At the DFT-HSE06 level, a C self-interstitial next to O at an interstitial site in 4H-silicon carbide (lowest formation energy configuration for each q) (remark: not checked against measurements) shows a formation energy change ΔE_form at the VBM for defect charge +1 and a -1.5% hydrostatic change in cell volume of 405 meV, a formation energy change ΔE_form at the VBM for defect charge +1 and a +1.5% hydrostatic change in cell volume of -391 meV, an E_form(ε_biax = -2%) − E_form(ε_biax = 0), (001) plane, q = +1, EF = EV of 593 meV, an E_form(ε_biax = +2%) − E_form(ε_biax = 0), (001) plane, q = +1, EF = EV of -398 meV, a formation energy at -1% strain under [100] uniaxial stress relative to the unstrained crystal, charge state +1, energetically most favourable orientation, Fermi level at the valence band maximum of 70 meV and a formation energy at +1% strain under [100] uniaxial stress relative to the unstrained crystal, charge state +1, energetically most favourable orientation, Fermi level at the valence band maximum of -113 meV. At the DFT-HSE06 level, Ti on In's site next to a vacancy of In in bixbyite In2O3 (space group Ia-3) (in its lowest form at each charge) (remark: not checked against measurements) shows a formation energy change ΔE_form at the VBM for defect charge -2 and a -1.5% hydrostatic change in cell volume of -30 meV, a formation energy change ΔE_form at the VBM for defect charge -2 and a +1.5% hydrostatic change in cell volume of 9 meV, a change in defect formation energy at -2% biaxial strain in the (001) plane, most favorable orientation, charge state -2, Fermi level at the VBM of -243 meV, a change in defect formation energy at +2% biaxial strain in the (001) plane, most favorable orientation, charge state -2, Fermi level at the VBM of -196 meV, a formation energy at -1% strain under [110] uniaxial stress relative to the unstrained crystal, charge state -2, energetically most favourable orientation, Fermi level at the valence band maximum of -58 meV and a formation energy at +1% strain under [110] uniaxial stress relative to the unstrained crystal, charge state -2, energetically most favourable orientation, Fermi level at the valence band maximum of -37 meV. According to DFT-HSE06, a Mn-on-Hf substitution in monoclinic hafnia (space group P21/c) (lowest formation energy configuration for each q) (remark: the supercell may bias an open shell's anisotropy; not checked against measurements) has a formation energy change ΔE_form at the VBM for defect charge -1 and a -1.5% hydrostatic change in cell volume of 1 meV, a formation energy change ΔE_form at the VBM for defect charge -1 and a +1.5% hydrostatic change in cell volume of 12 meV, an E_form(ε_biax = +2%) − E_form(ε_biax = 0), (001) plane, q = -1, EF = EV of 1 meV, a strain-induced shift in formation energy for charge state q = -1 with EF at the valence band maximum, uniaxial stress along [100], ε = -1% of 35 meV and a strain-induced shift in formation energy for charge state q = -1 with EF at the valence band maximum, uniaxial stress along [100], ε = +1% of -37 meV. According to DFT-HSE06, the As–vacancy pair in diamond cubic silicon (space group Fd-3m) (lowest formation energy configuration for each q) has a hydrostatic strain-induced shift in formation energy for charge state q = 0 at ΔV/V = -1.5% of -153 meV, a hydrostatic strain-induced shift in formation energy for charge state q = 0 at ΔV/V = +1.5% of 126 meV, a strain-induced change in formation energy of the defect in charge state 0, most favourable orientation, (001) biaxial strain of -2% of -556 meV, a strain-induced change in formation energy of the defect in charge state 0, most favourable orientation, (001) biaxial strain of +2% of 57 meV, a change in defect formation energy at -1% strain under uniaxial stress along [110] for charge state 0, most favorable orientation of -227 meV and a change in defect formation energy at +1% strain under uniaxial stress along [110] for charge state 0, most favorable orientation of -10 meV. At the DFT-HSE06 level, an Al-on-N antisite defect in wurtzite aluminum nitride (lowest formation energy configuration for each q) (remark: not checked against measurements) shows a formation energy change ΔE_form at the VBM for defect charge +1 and a -1.5% hydrostatic change in cell volume of 360 meV, a formation energy change ΔE_form at the VBM for defect charge +1 and a +1.5% hydrostatic change in cell volume of -355 meV, an E_form(ε_biax = -2%) − E_form(ε_biax = 0), (001) plane, q = +1, EF = EV of 514 meV, an E_form(ε_biax = +2%) − E_form(ε_biax = 0), (001) plane, q = +1, EF = EV of -553 meV, a formation energy at -1% strain under [100] uniaxial stress relative to the unstrained crystal, charge state +1, energetically most favourable orientation, Fermi level at the valence band maximum of 87 meV and a formation energy at +1% strain under [100] uniaxial stress relative to the unstrained crystal, charge state +1, energetically most favourable orientation, Fermi level at the valence band maximum of -97 meV. At the DFT-HSE06 level, B on Ga's site next to Li on Ga's site in wurtzite GaN (space group P63mc) (in its lowest form at each charge) (remark: not checked against measurements) shows a formation energy change ΔE_form at the VBM for defect charge -2 and a -1.5% hydrostatic change in cell volume of -223 meV, a formation energy change ΔE_form at the VBM for defect charge -2 and a +1.5% hydrostatic change in cell volume of 203 meV, an E_form(ε_biax = -2%) − E_form(ε_biax = 0), (001) plane, q = -2, EF = EV of -583 meV, an E_form(ε_biax = +2%) − E_form(ε_biax = 0), (001) plane, q = -2, EF = EV of 157 meV, a formation energy at -1% strain under [100] uniaxial stress relative to the unstrained crystal, charge state -2, energetically most favourable orientation, Fermi level at the valence band maximum of -184 meV and a formation energy at +1% strain under [100] uniaxial stress relative to the unstrained crystal, charge state -2, energetically most favourable orientation, Fermi level at the valence band maximum of -19 meV. According to DFT-HSE06, a Ge-on-La substitution in hexagonal lanthana (space group P-3m1) (lowest formation energy configuration for each q) (remark: not checked against measurements) has a formation energy change ΔE_form at the VBM for defect charge +1 and a -1.5% hydrostatic change in cell volume of 4 meV, a formation energy change ΔE_form at the VBM for defect charge +1 and a +1.5% hydrostatic change in cell volume of -22 meV, an E_form(ε_biax = -2%) − E_form(ε_biax = 0), (001) plane, q = +1, EF = EV of -433 meV, an E_form(ε_biax = +2%) − E_form(ε_biax = 0), (001) plane, q = +1, EF = EV of 358 meV, a formation energy at -1% strain under [100] uniaxial stress relative to the unstrained crystal, charge state +1, energetically most favourable orientation, Fermi level at the valence band maximum of -3 meV and a formation energy at +1% strain under [100] uniaxial stress relative to the unstrained crystal, charge state +1, energetically most favourable orientation, Fermi level at the valence band maximum of 43 meV. At the DFT-HSE06 level, Ag on Si's site in beta-Si3N4 (space group P63/m) (in its lowest form at each charge) (remark: the supercell may bias an open shell's anisotropy; not checked against measurements) shows a formation energy change ΔE_form at the VBM for defect charge -1 and a -1.5% hydrostatic change in cell volume of 304 meV, a formation energy change ΔE_form at the VBM for defect charge -1 and a +1.5% hydrostatic change in cell volume of -303 meV, an E_form(ε_biax = -2%) − E_form(ε_biax = 0), (001) plane, q = -1, EF = EV of 392 meV, an E_form(ε_biax = +2%) − E_form(ε_biax = 0), (001) plane, q = -1, EF = EV of -500 meV, a formation energy at -1% strain under [100] uniaxial stress relative to the unstrained crystal, charge state -1, energetically most favourable orientation, Fermi level at the valence band maximum of 2 meV and a formation energy at +1% strain under [100] uniaxial stress relative to the unstrained crystal, charge state -1, energetically most favourable orientation, Fermi level at the valence band maximum of -102 meV.